| crystal | symmetry | case | experimental value | theory | result |
|---|---|---|---|---|---|
| orthorhombic Ni2TaAl3 | Cmmm, orthorhombic | - | - | DFT-PBEsol | min. optical phonon freq. at Γ (imag. as negative) 105.9 cm⁻¹ |
| rhombohedral ordered PbGeSe0.5Te1.5 | R-3m, rhombohedral | - | - | DFT-PBEsol | min. optical phonon freq. at Γ (imag. as negative) -52.08 cm⁻¹ |
| orthorhombic ordered Mg0.4Cd0.6Se0.4Te0.6 | Imm2, orthorhombic | - | - | DFT (r2SCAN) | min. optical phonon freq. at Γ (imag. as negative) 30.84 cm⁻¹; mean electronic dielectric constant ε∞ 6.019; n∞ (orientational average) 2.453 |
| WC-type MoN | P-6m2 | - | - | hybrid DFT (HSE06) | min. optical phonon freq. at Γ (imag. as negative) 516.8 cm⁻¹ |
| orthorhombic ordered CdS0.25Se0.75 | Pmn21, orthorhombic | 4.5 GPa | - | DFT-PBEsol | min. optical phonon freq. at Γ (imag. as negative) 22.01 cm⁻¹ |
| HgCu | P-6m2 | - | - | PET-OMAD-S (machine-learned potential) | min. optical phonon freq. at Γ (imag. as negative) 86.00 cm⁻¹ |
| rhombohedral NaFeSe3 | R-3, rhombohedral | - | - | DFT-PBEsol | min. optical phonon freq. at Γ (imag. as negative) 42.61 cm⁻¹ |
| Rb2AuCl | R3m | - | - | PET-OMat-S (machine-learned potential) | min. optical phonon freq. at Γ (imag. as negative) 45.87 cm⁻¹ |
| cubic Fr2PdH6 | Fm-3m, cubic | 3 GPa | - | DFT (r2SCAN) | min. optical phonon freq. at Γ (imag. as negative) 55.89 cm⁻¹; mean electronic dielectric constant ε∞ 3.063; n∞ (orientational average) 1.750; signed birefringence (nε − nω) 0.000 |
| Ga5AlAs4Sb2 | P3m1 | - | - | PET-OMAD-S (machine-learned potential) | min. optical phonon freq. at Γ (imag. as negative) 30.46 cm⁻¹; direction-averaged lattice contribution to the thermal conductivity at room temperature 15.25 W/m-K; phonon thermal conductivity perpendicular to the c-axis at room temperature 17.51 W/m-K; κph ∥ c at room temperature 10.72 W/m-K; directionally averaged lattice thermal conductivity at room temperature without isotope scattering 15.48 W/m-K |
| monoclinic Ge5C | P21, monoclinic | +1.5% uniaxial deformation along [010] | - | PET-MAD-S 1.6 (machine-learned potential) | min. optical phonon freq. at Γ (imag. as negative) 55.49 cm⁻¹ |
| trigonal copper indium diselenide | P3m1, trigonal | - | CuInSe2 (I-42d): thermal conductivity 3.7 W/(m K) (298 K); CuInSe2 (chalcopyrite, I-42d): thermal conductivity 3.7 W/(m K) (300 K) | DFT (r2SCAN) | min. optical phonon freq. at Γ (imag. as negative) 35.04 cm⁻¹; direction-averaged lattice contribution to the thermal conductivity at room temperature 3.842 W/m-K; phonon thermal conductivity perpendicular to the c-axis at room temperature 4.727 W/m-K; directionally averaged lattice thermal conductivity at room temperature without isotope scattering 3.862 W/m-K |